Computed values

formula	space group	case	method	result
SrAg3	P63/mmc	-	SOGGA	formation energy per atom -0.13 eV/atom
Ca₂InBi₅	I4/mmm	-	vdW-DF2	bulk elastic modulus 33 GPa
C₇H₃F₂N	P2₁/m	pressure: 1 GPa	HSE06+D3(BJ)	lowest optical phonon frequency at Γ (imaginary shown as negative) 41.34 cm⁻¹
KGeBiI₆	P312	-	PET-OMat-S+D3(BJ) (machine-learned potential)	formation energy per atom -0.92 eV/atom